First-principles data

| Crystal | Space group | Case | Functional | Remark | Result |
|---|---|---|---|---|---|
| Ruddlesden-Popper form of Ba2TiO4 | - | (001) film at +2% biaxial strain, space group Cmcm | PBEsol | not checked against measurements | softest optical mode frequency at Γ (28 atoms per cell, LO-TO splitting not included) 51 cm^-1; frequency of the highest zone-center optical mode (28 atoms per cell, no LO/TO splitting) 720 cm^-1 |
| amorphous InGaZnO4 with a low mass density of 5.24 g cm⁻³ | - | O atom (bonded to 1 In, 1 Ga and 1 Zn; 3.31 Å from the defect) at interstitial H (charge +1; as a hydroxyl; nearest metals Zn at 2.4 Å, In at 2.6 Å, In at 2.9 Å, In at 3.1 Å and Ga at 3.2 Å) | r2SCAN | not checked against measurements; a learned potential made the glass; without the cell's charged background, about 0.2 eV higher per unit of positive charge; with the core hole its sign may differ | initial-state O 1s core-level binding energy shift relative to the O average in the defect-free film -0.07 eV; ΔEB(O 1s, initial state) with respect to the same site in the defect-free cell 0.07 eV |
| amorphous SiO2 with 4.1 OH per nm² | - | reaction [C2H3O2]* + Hf(MeCp)2Me2 → Me* + [C2H3O2]Hf(MeCp)2Me (Hf(MeCp)2Me2 = dimethylbis(methylcyclopentadienyl)hafnium) at a full inhibitor layer of acetic acid (bound by AcOH + OH* → C2H3O2* + H2O; 3.4 per nm²), less one molecule per cell,, 1.45 nm² cell | rev-vdW-DF2//r²SCAN+rVV10 | not checked against measurements; from a constrained structure, not a true saddle; one patch of a glass that a learned potential made; the slab has a lower form | ΔETS (vs. separated reactants) 0.57 eV; transition-state energy relative to the adsorbed state 1.28 eV |
| Pca2₁ ZrO2 with 6.25% Si on the cation sites | - | εxx = εyy = -3% referred to the polar phase's (001) plane, this phase's own lowest-energy orientation, one SQS realization, Zr30Si2O64 | r2SCAN | not checked against measurements | pseudocubic short-axis length 4.908 Å; bpc (apc ≤ bpc ≤ cpc) 5.168 Å; longest edge of the pseudocubic cell 5.372 Å |
| reaction Al(EtCp)Cl* → Al(EtCp)* + Cl* on Al/Ni-terminated NiAl(110) | - | - | optB88-vdW//rev-vdW-DF2 | this method puts whole depositions too far uphill | energy of reaction with all species adsorbed separately 0.13 eV |
| amorphous multicomponent oxide with In, Ga and Zn cations in a mole ratio of 3:1:2 | - | O atom (bonded to 2 Ga and 1 Zn; 3.29 Å from the defect) at an O vacancy (charge 0; the missing O was bonded to 2 In and 1 Ga; nearest metals In at 1.7 Å, In at 2.3 Å, Ga at 2.4 Å, Ga at 3.1 Å and Zn at 3.5 Å) | HSE06 on r²SCAN geometries | such values missed their lab check; a learned potential made the glass; it may ionize in a larger cell | oxygen-17 quadrupolar coupling C_Q 5.83 MHz |
| amorphous ZrO2 | - | reaction Zr-O + H2O → Zr-OH + H-O of one molecule with one Zr-O bond, at one 2.05 Å bond picked as typical, with the attacked Zr bonded to 6 O, and the leaving O to 3 Zr at angles of 99° and 125° to the bond | PBE0-D3(BJ) on r²SCAN+rVV10 geometries | a learned potential made the glass | calculated gamma-point energy gap of the simulation cell before exposure to the molecule 5.81 eV; calculated reactant-state energy gap of the cell at the Gamma point (molecule alongside) 5.79 eV |
| amorphous indium zinc oxide with an atomic In:Zn ratio of 5:1 | - | In atom (bonded to 6 O; 3.20 Å from the defect) at an O vacancy holding two H (charge +2; as one H on metal and a hydroxyl; the missing O was bonded to 4 In and 1 Zn; nearest metals Zn at 2.0 Å, In at 2.3 Å, In at 2.6 Å, In at 2.7 Å and In at 2.8 Å) | LAK on r²SCAN geometries | such values missed their lab check, which had only other elements; a learned potential made the glass | C_Q (e²qQ/h) of ¹¹⁵In -164 MHz |
| silicon dangling bond with three oxygen back bonds near the interface between SiO2 and the polar surfaces of 4H-SiC | - | 4.6 Å into the amorphous SiO2 from interface 1, the Si face, (0001), of 4H-SiC against SiO2, total charge 0, reaction: Si-Cl + H2O → Si-OH + HCl | r²SCAN+rVV10 + transition-state theory with a kT/h prefactor | one path at one site in one model; an end point may not be fully relaxed; a higher saddle may be missing; the path dips below its end; the products have a lower arrangement; not checked against measurements | common logarithm of the zero-point-corrected back-reaction rate in s⁻¹ at 125 °C -4.5; common logarithm of the zero-point-corrected back-reaction rate in s⁻¹ at 400 °C 2.8 |
| rutile tantalum dioxide | P42/mnm | geometry optimized at the r²SCAN level | HSE06 + Boltzmann transport with a constant relaxation time | the same calculation in r2SCAN missed its lab check on Hall coefficients for a constant mean free path; the lattice has imaginary phonons at 295 K in one or more functionals; so anisotropic that a polycrystal's value can lie far from the mean | initial slope dρ_H/dB of the ordinary Hall resistivity for B ∥ a at 295 K (negative if electron-like) -1.75 ×10⁻¹⁰ m³/C; low-field ordinary RH (295 K, H ∥ c) -9.89 ×10⁻¹⁰ m³/C; ordinary Hall effect (OHE) coefficient averaged over orientations at 295 K (weak field, negative for electrons) -4.47 ×10⁻¹⁰ m³/C |
| perovskite-type BaTiO3 | - | R3m phase, no external stress, a ≤ b ≤ c in pseudocubic notation | PBEsol | the same calculation in PBEsol on the r2SCAN+rVV10 structure missed its lab check | a-axis high-frequency permittivity ε∞ 6.00; optical dielectric constant along the b axis 6.00; clamped-ion dielectric constant in the c direction 6.01 |
| MnP-type nickel monosilicide | Pnma | - | r2SCAN | not checked against measurements | a-axis ρ₀λ figure of merit in the constant-mean-free-path approximation 10.6 ×10⁻¹⁶ Ω m²; product of bulk resistivity and electron mean free path for current along b, with constant mean free path 13.1 ×10⁻¹⁶ Ω m²; (ρ₀λ)_c, constant mean free path 14.6 ×10⁻¹⁶ Ω m²; directionally averaged resistivity–mean free path product, constant-λ approximation 12.6 ×10⁻¹⁶ Ω m² |
| InAl7N8 | Cm | point defect C_In, ordered alloy | HSE06 | a charge may not be stable; the host's gap may be too narrow; this method missed its lab check | (0/+1) defect level above the top of the valence band 3.87 eV; (0/+1) defect level below the bottom of the conduction band 0.68 eV; (-1/0) defect level above the top of the valence band 3.93 eV; (-1/0) defect level below the bottom of the conduction band 0.62 eV |
| vacant O site near the interface of the HfO2/SiO2 stack on the (001) face of Si | - | 2.6 Å into the amorphous SiO2 from interface 3, the second interface of SiO2 with HfO2, at a site bonded to 1 Hf + 1 Si | HSE06 | one site in one model; a metastable level; this method missed its lab check | vertical transition level relative to the Si valence band maximum, q = +1 → 0 1.52 eV; structural relaxation energy after vertical charging, q = +1 to q = 0 1.18 eV; configuration coordinate displacement ΔQ for the +1/0 transition 7.7 amu^½ Å |
| tetragonal (P42/nmc) HfO2 with Gd on 6.25% of the cation sites, Si on 3.12% of the cation sites and compensating vacancies on 1.56% of the O sites | - | stress-free, one quasi-random Hf29Gd2SiO63 cell | HSE06 | not checked against measurements; the tetragonal cell is distorted, and is tetragonal only on average; the cell is held, and may deform if free | ε∞ (mean) 4.35 |
| isolated system of one neutral cobalt atom and one neutral indium atom | - | lowest-energy state found, zero impact parameter, as a function of c.m. collision energy | scalar-relativistic MP2 | not checked against measurements; far from CCSD(T), as second order isn't enough | internuclear separation at closest approach for E = 10 eV 1.583 Å |